Computed values

[LAK on r2SCAN geometries] amorphous In-Ga-Zn oxide (In:Ga:Zn = 3:1:2), O atom (bonded to 1 In and 3 Zn; 3.04 Å from the defect) at an O vacancy holding one H (charge +1; as H on metal; the missing O was bonded to 1 In and 2 Zn; nearest metals Zn at 1.9 Å, Zn at 2.0 Å, In at 2.1 Å, In at 3.3 Å and Ga at 3.4 Å) (remark: such values missed their lab check; a learned potential made the glass): oxygen-17 quadrupolar coupling C_Q = 2.74 MHz
[CCSD(T)//ωB97X-D3(BJ)] gas-phase formation of SiBr3Cl and BBrCl2 from SiBr4 and BCl3 via ligand exchange (remark: not checked against measurements): enthalpy change from reactants to products at 298 K = 4.3 kJ mol⁻¹